{"compound": "the reaction TaI3* → TaI2* + I* on N-terminated ε-TaN(10-11)", "method": "harmonic transition-state theory on optB88-vdW//rev-vdW-DF2", "remark": "the same calculation in rev-vdW-DF2 missed its lab check on barriers", "log10 of the forward rate constant in s⁻¹ at 200 °C": 12.1, "log10 of the forward rate constant in s⁻¹ at 300 °C": 12.1, "log10 of the forward rate constant in s⁻¹ at 400 °C": 12.1, "log₁₀(k_−1/s⁻¹), reverse step, per site with θ = 1 for each reacting adsorbate, T = 300 °C": 10.6}
{"compound": "InGaZnO4 in a low-density amorphous state at 5.53 g/cm³", "system": "O atom (neighbours Ga at 1.88 Å (which has 4 O), Zn at 2.02 Å (4 O), Zn at 2.04 Å (4 O), In at 2.23 Å (3 O); 4.66 Å from the defect) at an O vacancy holding one H (charge 0; as H on metal; the missing O was bonded to 3 In and 1 Ga; nearest metals Ga at 1.9 Å, In at 2.6 Å, In at 2.6 Å, In at 3.2 Å and Ga at 3.2 Å)", "method": "r²SCAN", "remark": "a learned potential made the glass; this form is never the stable one in HSE06", "spin-up minus spin-down s-electron count in the atomic PAW sphere [electrons]": 0.006, "spin-up minus spin-down p occupancy of the atom's PAW sphere [electrons]": 0.069}
{"compound": "gas-phase ion-pair production with cation rearrangement (e⁻ + CF3CH2CHF2 → CHF2CHCF3⁺ + H⁻ + e⁻)", "system": "parent molecule: 1,1,1,3,3-pentafluoropropane", "method": "PBE0-D3(BJ)//ωB97X-D3(BJ)", "remark": "not checked against measurements", "thermochemical reaction threshold ΔE(0 K) [eV]": 12.78}
{"compound": "β-Si3N4", "space_group": "P63/m", "system": "O on N's site next to P on Si's site, charge -1, spin 1/2, on the N site with 3 Si at a mean 1.73 Å, about C1 symmetry, nucleus: N with 2 Si at 1.73 to 1.74 Å and 1 P at 1.76 Å, 1.76 Å from the atom with the most spin", "method": "HSE06", "remark": "this charge is never the stable one", "nitrogen-14 hyperfine interaction tensor eigenvalue closest to zero [MHz]": -1.43, "¹⁴N A-tensor eigenvalue of intermediate magnitude [MHz]": -1.89, "A(¹⁴N) principal value (largest in magnitude) [MHz]": 5.77, "core-polarization correction to the ¹⁴N Fermi-contact hyperfine coupling [MHz]": -2.04}
{"compound": "the reaction WF6(g) + 3 H2(g) → W(s) + 6 HF(g)", "method": "ωB97M-V with measured sublimation enthalpies", "remark": "this method missed its lab check", "ΔHr at 298 K [eV]": 1.78}
{"compound": "surface reaction CH3NC* → CH2NC* + H* on the Si-terminated MnP-type RhSi(011) surface (axes b < a < c)", "method": "RPBE//rev-vdW-DF2", "activation energy (Ea) relative to the adsorbed reactant state [eV]": 1.25}
{"compound": "Si", "system": "S(Si)–N(Si) center, charge +1, atom: N with 3 Si at 1.83 to 1.84 Å, part of the defect", "method": "PBEsol ΔSCF on r2SCAN geometries", "remark": "such values missed their lab check; one k-point can split like atoms by about 0.3 eV", "N 1s core-level binding energy shift relative to substitutional N on the Si site in charge state -1 [eV]": 0.74}
{"compound": "gadolinium–scandium co-doped tetragonal Hf0.5Zr0.5O2 (P42/nmc), on 3.12% and 3.12% of cation sites respectively, with 1.56% of O sites vacant as compensation", "system": "zero stress, one Hf15Zr15GdScO63 special quasirandom structure (SQS)", "method": "r2SCAN+rVV10", "average Bader charge of Gd [e]": 2.22, "average Bader charge of Hf [e]": 2.74, "average Bader charge of Zr [e]": 2.70, "average Bader charge of Sc [e]": 2.12, "average Bader charge of O [e]": -1.36}
{"compound": "the aqueous cleavage of the Si-N bond of Si(NH2)2F-NH2 (a cluster model of silicon nitride) by acid hydrolysis with H3O⁺", "system": "3 further explicit waters, etchant at 1 mol/L, associative path", "method": "ωB97M-V/C-PCM//B3LYP-D4", "remark": "this method missed its lab check; the change with temperature is unreliable; ωB97M-V's Si-N barriers are far below those from measured etch rates", "base-10 logarithm of the per-bond Eyring rate in s⁻¹ at 80 °C and an etchant concentration of 1 mol L⁻¹": 5.0, "base-10 logarithm of the per-bond Eyring rate in s⁻¹ at 160 °C and an etchant concentration of 1 mol L⁻¹": 6.1}
{"compound": "(1 2 1) antiphase domain boundary with translation vector 1/2[1 -1 1] in NiAl with the CsCl structure", "method": "r2SCAN + Landauer transport", "remark": "this method missed its lab check on pure metals' clean boundaries", "ASR (area-specific resistance) [fΩ m²]": 0.190, "mean electron reflection probability [%]": 16.6, "ballistic Landauer conductance per unit area [×10¹⁵ S/m²]": 0.8723}
{"compound": "atomic Ir adsorbed on Ir(211) precovered with 7.3 CO per nm²", "system": "lateral cell area: 1.09 nm²", "method": "r2SCAN+rVV10//rev-vdW-DF2", "remark": "the same calculation in rev-vdW-DF2 missed its lab check on clean surfaces; the layer has a lower arrangement that the search missed", "formation energy referenced to solid Ir [eV]": 0.85, "change in adsorption energy relative to the clean surface (positive = weaker binding) [eV]": 0.33}
{"compound": "(-111) surface of monoclinic HfO2, bare at first, then loaded with 0.8 HF per nm²", "system": "A = 1.31 nm² per surface cell", "method": "r2SCAN+rVV10", "remark": "a rebuilt layer, which a real surface needn't reach; from a provisional projection", "⟨ICOHP⟩ of intact Hf–O back bonds, before modification, surface Hf sites taking up 1 added F [eV]": -4.30, "ICOHP_avg,after of retained Hf–O back bonds for surface Hf coordinated by 1 added F [eV]": -4.34}